First-principles data

r²SCAN predicts that FeMo in Pm-3m has a total magnetic moment per atom of 1.07 μB per atom.
SCAN+rVV10 predicts that tetragonal TiTe3 in P4/mmm (in the SnTe3 lattice) (remark: doubtful) has a total magnetic moment per atom of 0.49 μB per atom.